C6 Si5 Sn1 (Pmm2, No. 25), V_C^{0} defect (site 1 of 4), 72-atom cell | r2SCAN (remark: doubtful) | total magnetic moment per cell: 0.149 Bohr magnetons | maximum site-projected spin moment: 0.010 Bohr magnetons